Calculated properties

When a substrate-free HfO2 film with a thickness of 5 cation layers, cut parallel to the (111) plane of the polar Pca21 crystal (polarization along c, 2 F⁻ adsorbed on the positive surface and 2 O replaced by F on the negative surface per 45 Å² cell) is calculated with r2SCAN+rVV10 (remark: not checked against measurements; includes the effect of the field from its faces' net charge), the excess normal force per unit width per face along the 7.11 Å cell edge (positive in tension) is 3.37 N/m, the surface excess stress per side of the slab, at right angles to the 7.11 Å cell axis (negative if compressive) is 3.13 N/m and the magnitude of the excess shear stress per face along the 7.11 Å cell edge is 1.24 N/m.